First-principles data

When orthorhombic Pd2GeSi [Pmn21] is calculated with PET-OMAD-S (machine-learned potential), the formation energy per atom is -0.57 eV atom⁻¹.
When the (100) surface of tetragonal CeFeSi [P4/nmm] (film 4.0 angstroms in thickness) is calculated with PBE, the largest local spin magnetic moment μ_spin is 0.003 Bohr magnetons.
When monoclinic Zr2NbMoC4 [C2/m] is calculated with PBE, the density of states N(E) averaged over approximately EF ± 0.2 eV is 0.369 states/eV per atom, the Hill-averaged shear modulus GH is 187.8 GPa and the Young's modulus E in the Hill approximation is 457.0 GPa.
We ran PBE on tetragonal InSn [P4/mmm] and found that its out-of-plane (c-axis) ρλ product is 7.613 10⁻¹⁶ Ω m².